Calculated properties

crystal  method  remark  result
Fm-3m Ir(110) on P4/mmm TiAl(110)  r2SCAN+rVV10  -  work of separation W_sep 5.74 J/m2; smallest cross-interface atomic separation 2.36 Å; contact potential 0.84 eV
Hg0.625Mg0.375Se0.875Te0.125–Cd0.1875Mg0.8125Se0.75Te0.25 heterointerface on a (001) Zn0.875Mg0.125Te substrate  HSE06 with spin–orbit coupling  -  barrier height for electrons going from Hg0.625Mg0.375Se0.875Te0.125 to Cd0.1875Mg0.8125Se0.75Te0.25 1.298 eV; barrier height for holes going from Hg0.625Mg0.375Se0.875Te0.125 to Cd0.1875Mg0.8125Se0.75Te0.25 0.433 eV; calculated band gap of Hg0.625Mg0.375Se0.875Te0.125 0.807 eV; calculated band gap of Cd0.1875Mg0.8125Se0.75Te0.25 2.538 eV
FeCo(110) (Pm-3m)/BaTiO3(010) (Amm2) junction  r2SCAN+rVV10  this method failed a lab check: work of separation  work of separation W_sep 1.56 J/m2
In(101) on top of Sn-ended CaSnO3(010)  r2SCAN+rVV10  -  interface spacing 2.17 Å